Computed values

lithium- and tantalum-codoped wurtzite AlN, with 16.7% and 16.7% of cation sites occupied, respectively, unstressed single-domain crystal, disorder represented by a single Al32Li8Ta8N48 quasirandom cell; HSE06 (remark: not checked against measurements; functionals disagree widely); piezoelectric constant e33 3.54 C/m²
oxygen vacancy defect in an amorphous Al2O3 capacitor with top and bottom TaN(001) electrodes and 4.8 more oxygen atoms per nm², in a-Al2O3, 4.1 Å from the outermost atomic plane of the electrode at interface 1, coordinated by 3 Al, 8.0×10¹³ cm⁻²; r2SCAN (remark: one site in one model; includes a wider rearrangement of the stack; not checked against measurements); formation energy at the electrode's Fermi level (against O2 molecules) 6.99 eV; scavenging energy to move this site's O into the electrode (negative if favourable) (between the electrode's inner atoms) 6.00 eV; energy to move this site's O to the nearer interface (negative if favourable) 4.09 eV
amorphous InGaZnO4, Zn atom (neighbours O at 1.91, 1.96, 1.99 and 2.24 Å; nearest metal Ga at 2.90 Å), defect-free, quenched sample 2; r2SCAN ΔSCF (remark: not checked against measurements; a learned potential made the glass); core-level Zn 2p binding-energy shift (relative to its element's mean in the defect-free film) -0.07 eV
the aqueous cleavage of the Si-Cl bond of Si(OSiH3)3-Cl (a cluster model of SiO2 with leftover Cl) by F⁻, 3 further explicit waters, etchant at 1 mol/L, associative path; ωB97M-V/C-PCM//B3LYP-D4 (remark: this method missed its lab check; in ωB97M-V/SMD it lies below a neighboring minimum, so is no barrier from that side); Gibbs energy of the first transition state relative to the separated reactants (Si-F forms, 25 °C) 34.5 kJ/mol